DFT results

Within r2SCAN, a Ga atom (bonded to 4 O; 3.49 Å from the defect) at an O vacancy holding one H (charge -1; as H on metal; the missing O was bonded to 2 Ga and 1 Zn; nearest metals Ga at 1.8 Å, Ga at 1.9 Å, Zn at 2.4 Å, Zn at 3.1 Å and Zn at 3.3 Å) in underdense amorphous InGaZnO4 of density 5.24 g/cm³ (remark: not checked against measurements; a learned potential made the glass; metals trap two of the electrons, and in HSE06 such forms are almost never as stable as charge +1; without the cell's charged background, about 0.2 eV higher per unit of positive charge; with the core hole its sign may differ) is found to have an initial-state chemical shift of the Ga 1s binding energy from its mean in the defect-free film of 0.48 eV and an initial-state Ga 1s core-level shift (CLS) from the same atom's binding energy in the pristine structure of 0.09 eV.